First-principles data

Formula, Symmetry, Functional, Result
orthorhombic YCo2Ni2Sn6, "Fmm2, #42", DFT-r2SCAN, mean distance from Ni to its 8 nearest neighbours 2.638 Å
monoclinic Pt2Co4NiIr3Al10, "Cm, #8", DFT-PBEsol, mean distance from Ni to its 8 nearest neighbours 2.470 Å; mean distance from Ir to its 8 nearest neighbours 2.558 Å
triclinic Sc10CoNi, "P-1, #2", DFT-r2SCAN, mean distance from Ni to its 8 nearest neighbours 2.737 Å
monoclinic Ti2Ni3PdSi2Ge2, "C2, #5", DFT-r2SCAN, mean distance from Ni to its 8 nearest neighbours 2.456 Å; mean distance from Pd to its 8 nearest neighbours 2.500 Å